r2SCAN+rVV10 predicts that AgNbS2 (P63/mmc) has an enthalpy of formation of -0.95 eV/atom.
r2SCAN+D4 predicts that (NF4)(BrF4) (#82) has an enthalpy of formation of -0.62 eV/atom.
HSE06+D3 predicts that Li3(NH2)2Br (#5) has an enthalpy of formation of -0.78 eV/atom.
DFT-r2SCAN predicts that Ba2RhGe (#38) has an enthalpy of formation of -0.54 eV/atom.
DFT-r2SCAN predicts that LiSr3SbO6 (#167) has an enthalpy of formation of -2.62 eV/atom.
DFT-r2SCAN gives KCu4Te4Se (Immm) an enthalpy of formation of -0.30 eV/atom.
DFT-r2SCAN gives SrAg2GeSe4 (#23) an enthalpy of formation of -0.80 eV/atom.
rev-vdW-DF2 predicts that TlIClF (#11) has an enthalpy of formation of -1.03 eV/atom.
DFT-r2SCAN gives CdBF4 (#12) an enthalpy of formation of -2.69 eV/atom.
rev-vdW-DF2 gives CdIBr (#156) an enthalpy of formation of -0.71 eV/atom.
r2SCAN+rVV10 predicts that PbCuSF (#129) has an enthalpy of formation of -1.22 eV/atom.
r2SCAN+rVV10 predicts that Ba2SrSbN (#63) has an enthalpy of formation of -1.12 eV/atom.
r2SCAN+rVV10 gives Ba7CaTi8O24 (#160) an enthalpy of formation of -3.48 eV/atom.
DFT-r2SCAN gives La2YbPd2 (#65) an enthalpy of formation of -0.67 eV/atom.
DFT-r2SCAN predicts that Sc2W2AlC2N (#194) has an enthalpy of formation of -0.80 eV/atom.
DFT-r2SCAN predicts that TaNbSn (#43) has an enthalpy of formation of -0.10 eV/atom.